{"formula": "monoclinic ZrO2", "sg": "P21/c", "case": "Te on O's site, on the O site with 3 Zr neighbours at a mean 2.09 Å, net spin 0 μB at charge +2 and 1 μB at charge +1, in a metastable form at charge +1", "xc": "HSE06 hybrid DFT", "remark": "it has rearranged away from the named sites; one charge is never the lowest (negative U); the host also self-traps holes; such energies were too low in their lab check", "vertical emission energy if radiative (hole capture at charge +1) [eV]": 1.83, "vertical photoionization energy (hole release from charge +2) [eV]": 4.88}
{"formula": "Mo in place of one Nb atom 1.2 Å below the Si-terminated NbSi2(10-12) surface", "xc": "BEEF-vdW on rescaled rev-vdW-DF2 geometries", "remark": "the same calculation in rev-vdW-DF2 missed its lab check on pure metals", "substitution energy (Mo taken from solid Mo, Nb returned to solid Nb) [eV]": 0.27, "segregation energy (from the like site 4.1 Å deep, negative if this site is favored) [eV]": -0.03}
{"formula": "a-Al2O3 with a surface OH coverage of 7.2 per nm²", "case": "reaction O-H* + MoCp2H2 → O-MoH2(C5H5)* + CpH (MoCp2H2 = bis(cyclopentadienyl)dihydridomolybdenum) at a full inhibitor layer of (dimethylamino)trimethylsilane (bound by SiMe3(NMe2) + H* → SiC3H9* + C2H7N; 2.7 per nm²), less one molecule per cell,, 1.11 nm² supercell, gas pressure 10 Pa", "xc": "transition-state theory on optB88-vdW//r2SCAN+rVV10", "remark": "not checked against measurements; one patch of a glass that a learned potential made; the slab has a lower form; with estimated vibrations", "log10 of the net rate per site in s⁻¹, ignoring competing reactions (150 °C)": -12.9, "log10 of the net rate per site in s⁻¹, ignoring competing reactions (250 °C)": -10.6, "log10 of the net rate per site in s⁻¹, ignoring competing reactions (350 °C)": -9.0}
{"formula": "α-cristobalite SiO2(101) with 4.9 single silanols per nm²", "case": "band of the bend of OH bonded to Hf and Si (mixed with the Si-O stretch of O bonded to Hf and Si; 2 modes per cell) at the reacting site after the step O-HfCl3* + NH3 → O-HfCl2(NH2)* + HCl (earlier: HfCl4 binds at O-H and loses Cl as HCl), 1.6 nm² cell", "xc": "GGA-PBEsol", "remark": "such values missed their lab check in r2SCAN+rVV10; the product may have lower forms", "harmonic wavenumber (intensity-weighted mean) [cm-1]": 1007}
{"formula": "gaseous SbMe2(NH2)", "xc": "PBE0-D3(BJ)", "dipole moment [D]": 1.22, "HOMO energy [eV]": -6.66, "calculated HOMO-LUMO gap [eV]": 6.29, "zero-point energy [kJ/mol]": 256.2, "standard entropy at 298 K [J/(mol K)]": 366, "harmonic wavenumber of the strongest infrared band [cm-1]": 522}
{"formula": "the gas-phase reaction ZnCl(NMe2) → Zn(NMe2) + Cl", "xc": "PBE0-D3(BJ)", "bond dissociation enthalpy at 298 K [kJ/mol]": 438.4, "reaction entropy at 298 K and 1 bar [J/(mol K)]": 132}
{"formula": "AlH2(N(CH3)3) adsorbed on the Ir(111) surface", "xc": "rev-vdW-DF2", "net Bader charge on the adsorbate [e]": 1.62, "work function change on adsorption (one adsorbate per 1.03 nm²) [eV]": -2.71, "highest harmonic wavenumber of the adsorbate [cm-1]": 3044}
{"formula": "cassiterite (SnO2)", "case": "Nb on the Sn site, charge state +1, free-carrier scattering neglected, directionally averaged", "xc": "r2SCAN + T-matrix and Boltzmann transport", "remark": "this method missed its lab check on dopants that give free carriers; the defect's scattering is probably a little low; the change in the bonds probably reaches beyond the atoms calculated", "threshold defect concentration (lowering the lattice thermal conductivity at 300 K by 10%) [cm⁻³]": 7.1e+19}
{"formula": "monoclinic HfO2", "sg": "P21/c", "case": "Al on Hf's site next to interstitial H, net spin 1 μB at charge -1 and 0 μB at charge -2, in a metastable form at charge -1", "xc": "r2SCAN meta-GGA", "remark": "one charge is never the lowest (negative U); it has rearranged away from the named sites", "mass-weighted displacement ΔQ between the charge states (-1/-2) [amu^½ Å]": 3.67, "largest displacement of an atom between the charge states (-1/-2) [Å]": 0.65}
{"formula": "clean Ru(0001) surface", "case": "reaction [C6H13S]* + Ru(tmm)(CO)3 → [C6H13S]Ru(tmm)(CO)2* + CO (Ru(tmm)(CO)3 = tricarbonyl(trimethylenemethane)ruthenium) at a full inhibitor layer of hexanethiol (bound by HexSH → C6H13S* + ½ H2; 5.7 per nm²), less one molecule per cell,, 1.57 nm² supercell, gas pressure 10 Pa", "xc": "transition-state theory on optB88-vdW//r2SCAN+rVV10", "remark": "not checked against measurements; from a constrained structure, not a true saddle; with estimated vibrations", "log10 of the rate constant of the reaction from the adsorbed state in s⁻¹ (250 °C)": -14.2}
{"formula": "single hydrogen atom on a perfect, unsupported monolayer of hexagonal BN", "xc": "RPBE-D3(0) on r2SCAN+rVV10 geometries", "remark": "r2SCAN+rVV10 missed the one such barrier measured; bonds of the sheet break open; partly strain, at r2SCAN+rVV10's lattice constant", "energy relative to the free atom (at the transition state for passing through) [eV]": 2.78, "energy relative to ½ H2 (at the transition state for passing through) [eV]": 5.06}
{"formula": "gaseous WO", "xc": "PBE0-D3(BJ)", "remark": "spin-orbit coupling is treated only roughly; a ground state's spin is unsure", "W-O distance (centre to ligand) [Å]": 1.643, "intrinsic atomic orbital charge on the central W [e]": 0.40, "Bader charge on the central W [e]": 0.81}
{"formula": "the gas-phase dissociation TaOF2⁻ → TaOF + F⁻", "xc": "ωB97M-V//ωB97X-D3(BJ)", "remark": "not checked against measurements; spin-contaminated", "dissociation energy at 0 K [eV]": 5.15}
{"formula": "gaseous MoCl5(SMe)", "case": "name: pentachloro(methanethiolato)molybdenum", "xc": "r2SCAN-D4//ωB97X-D3(BJ)", "remark": "not checked against measurements", "vertical ionization energy [eV]": 8.48, "adiabatic ionization energy (the cation is rearranged) [eV]": 7.89, "vertical electron affinity [eV]": 3.17, "adiabatic electron affinity [eV]": 4.39, "anion vertical detachment energy [eV]": 4.16}
{"formula": "CHCHCHCHC adsorbate on a Ni/Si-terminated NiSi(010) slab (bulk axes b < a < c)", "xc": "optB88-vdW//rev-vdW-DF2", "remark": "the same calculation in rev-vdW-DF2 missed its lab check; the surface itself rearranges", "formation energy (against CH4(g) and H2(g)) [eV]": 4.57}
{"formula": "AlAs", "case": "Co on the Al site, q = -1, 3 unpaired spins, without phonon-carrier scattering", "xc": "HSE06 (partly with r2SCAN force constants) + T-matrix and Boltzmann transport", "remark": "the same calculation in r2SCAN missed its lab check on dopants that give free carriers; the defect's scattering is probably a little low; leaves out scattering by the defect's spin or reorientation", "threshold defect concentration (lowering the lattice thermal conductivity at 300 K by 10%) [cm⁻³]": 1.1e+19, "threshold defect concentration (lowering the lattice thermal conductivity at 300 K by 50%) [cm⁻³]": 1.5e+20}
{"formula": "H-covered Si(001)-2×1 with rebonded SB steps", "case": "reaction Si3H8(g) + H* → SiH3* + Si2H6(g) (exchange with a surface group; the molecule's Si atom gives one of its own H atoms to the leaving group, and takes the surface's) at a surface Si atom that is rebonded to a step, 4.73 nm² cell", "xc": "transition-state theory on r2SCAN+rVV10", "remark": "not checked against measurements; a lower path may exist", "log10 of the rate constant of crossing the barrier in s⁻¹ (from the adsorbed state, 800 °C)": 3.7, "log10 of the rate constant of crossing the barrier in s⁻¹ (from the adsorbed state, 1000 °C)": 5.1}
{"formula": "Ga2O3 in the amorphous state", "case": "O atom (bonded to 3 Ga; 2.65 Å from the defect) at an O vacancy holding two H (charge +2; as one H on metal and a hydroxyl; the missing O was bonded to 4 Ga; nearest metals Ga at 1.8 Å, Ga at 2.1 Å, Ga at 2.2 Å, Ga at 2.4 Å and Ga at 3.3 Å)", "xc": "HSE06 on r2SCAN geometries", "remark": "such values missed their lab check; a learned potential made the glass", "quadrupole coupling C_Q of ¹⁷O [MHz]": 5.73}
{"formula": "reaction Co(tmeda)Cl* → CoCl* + tmeda* on Co/Si-terminated CoSi(100)", "case": "tmeda: tetramethylethylenediamine", "xc": "RPBE//rev-vdW-DF2", "remark": "this method puts whole depositions too far uphill", "reaction energy (each species adsorbed separately) [eV]": 0.03}
{"formula": "InGaZnO4 in the amorphous state", "case": "Ga atom (bonded to 4 O at 1.83 to 1.87 Å), melt-quench model no. 2, without defects", "xc": "LAK on r2SCAN geometries", "remark": "such values missed their lab check; a learned potential made the glass", "quadrupole coupling C_Q of ⁷¹Ga [MHz]": -15.5}
{"formula": "gaseous SiCpF", "case": "name: (cyclopentadienyl)fluorosilicon", "xc": "binary-encounter-Bethe (BEB) theory on Hartree-Fock orbitals with an ωB97M-V threshold", "remark": "not checked against measurements", "total electron-impact ionization cross section at 70 eV [Å²]": 14.4, "total electron-impact ionization cross section at 100 eV [Å²]": 14.1, "total electron-impact ionization cross section at 200 eV [Å²]": 11.2, "total electron-impact ionization cross section at 500 eV [Å²]": 6.63, "total electron-impact ionization cross section at 1000 eV [Å²]": 4.04}
{"formula": "Nb", "sg": "Im-3m", "case": "tensile axis ∥ [100], all other σij = 0", "xc": "r2SCAN meta-GGA", "remark": "past the first instability in r2SCAN", "transverse strain (perpendicular to the load and to [010], at 20% tensile strain) [%]": -5.9}
{"formula": "bare Rh(111)", "case": "surface Rh atom (bonded to H and 9 Rh; level with the adsorbate-free surface's top heavy atom; one of 3 alike) beside reacted HBr (split into Br (on Rh) and H (on Rh)), coverage 1.01 per nm²", "xc": "r2SCAN+rVV10", "remark": "other products may be lower", "bond length Rh-H [Å]": 1.84, "shortest bond length Rh-Rh [Å]": 2.63, "longest bond length Rh-Rh [Å]": 2.73}
{"formula": "bare CoSi2(111), ending in a Si-Co-Si trilayer", "case": "surface Co atom (bonded to 7 Si, and to Co of the adsorbate; 0.7 Å below the adsorbate-free surface's top heavy atom) beside reacted Co(CO)3(NO) (split into C2CoNO3 (on Co and Si) and CO (on Co)), coverage 0.91 per nm²", "xc": "PBEsol ΔSCF on r2SCAN+rVV10 geometries", "remark": "its lab check passed, but had no case like this; other products may be lower", "core-level Co 2p3/2 binding-energy shift (relative to the substrate's own line) [eV]": -0.22}
{"formula": "YRh3Si2", "sg": "Imma", "case": "structure optimized with r2SCAN, axes chosen so that b > a > c", "xc": "GGA-PBEsol", "ballistic conductance per area (across the (111) plane) [×10¹⁵ S/m²]": 0.211}
{"formula": "gas-phase reaction SiMe3(OMe) → SiHMe3 + HCHO", "xc": "transition-state theory on PBE0-D3(BJ)", "remark": "not checked against measurements", "log10 of the high-pressure rate constant in s⁻¹ (200 °C)": -20.8, "log10 of the high-pressure rate constant in s⁻¹ (300 °C)": -15.0, "log10 of the high-pressure rate constant in s⁻¹ (400 °C)": -10.8}
{"formula": "amorphous InGaZnO_x (In/Ga/Zn molar ratio 1/1/2)", "case": "Zn atom (bonded to 4 O; 3.14 Å from the defect) at interstitial H (charge -1; as H on metal; nearest metals In at 1.8 Å, In at 2.0 Å, In at 2.9 Å, Zn at 3.0 Å and Zn at 3.0 Å)", "xc": "HSE06 on r2SCAN geometries", "remark": "such values missed their lab check; a learned potential made the glass; usually not the lowest form at this charge; includes a lasting rearrangement of the glass", "quadrupole coupling C_Q of ⁶⁷Zn [MHz]": 30.4}
{"formula": "β-Si3N4", "case": "As on the Si site, charge -2, spin 1/2, about C1 symmetry, nucleus: Si with 4 N at 1.70 to 1.75 Å, 2.7 Å from the atom with the most spin", "xc": "r2SCAN on HSE06 geometries", "remark": "this charge is never the stable one", "net spin on the atom (in its Voronoi cell) [electrons]": 0.032}
{"formula": "GaN", "case": "H-vacancy pair (H_i–V_Ga), overall spin moment 1 μB when the defect charge is +1, 2 μB when it is 0", "xc": "DD-r2SCAN", "remark": "the spin is unsure; may be a broken-symmetry spin state; such values missed their lab check", "vertical emission energy if radiative (electron capture at charge +1) [eV]": 2.17, "vertical photoionization energy (electron release from charge 0) [eV]": 3.36, "vertical emission energy if radiative (hole capture at charge 0) [eV]": 0.33, "vertical photoionization energy (hole release from charge +1) [eV]": 1.52}
{"formula": "dissociative attachment process e + SOF4 → F⁻ + SOF3 in the gas phase", "xc": "B2GP-PLYP-D3(BJ)//ωB97X-D3(BJ)", "remark": "not checked against measurements", "thermochemical threshold energy at 0 K [eV]": 0.22}
{"formula": "clean Si(001)-(2×1) with one subsurface Sn atom just below the reaction site", "case": "reaction SiH4(g) → SiH3* + H* (dissociative adsorption) at the two atoms of one dimer (bare Si and bare Si), 2.36 nm² surface cell", "xc": "transition-state theory on rev-vdW-DF2//r2SCAN+rVV10", "remark": "r2SCAN+rVV10 missed its lab check on barriers", "log10 of the rate of crossing the barrier in s⁻¹ (from the gas at 1 Torr, per free site, 400 °C)": 2.6, "log10 of the rate of crossing the barrier in s⁻¹ (from the gas at 1 Torr, per free site, 600 °C)": 2.7, "log10 of the rate of crossing the barrier in s⁻¹ (from the gas at 1 Torr, per free site, 800 °C)": 2.8, "log10 of the rate of crossing the barrier in s⁻¹ (from the gas at 1 Torr, per free site, 1000 °C)": 2.9, "log10 of the rate constant of crossing the barrier in s⁻¹ (from the adsorbed state, 400 °C)": 9.9, "log10 of the rate constant of crossing the barrier in s⁻¹ (from the adsorbed state, 600 °C)": 10.4}
{"formula": "SiCl2I2* ⟶ SiCl2I* + I* at the Si-terminated (011) facet of RhSi (MnP structure type, lattice constants b < a < c)", "xc": "harmonic transition-state theory on r2SCAN+rVV10//rev-vdW-DF2", "remark": "the same calculation in rev-vdW-DF2 missed its lab check on barriers", "log10 of the forward rate constant in s⁻¹ (200 °C)": 10.1, "log10 of the forward rate constant in s⁻¹ (300 °C)": 10.6, "log10 of the forward rate constant in s⁻¹ (400 °C)": 10.8, "log10 of the backward rate constant in s⁻¹ (300 °C, per site at unit coverages)": -3.0, "log10 of the reaction probability per collision from the gas (300 °C)": 0.0}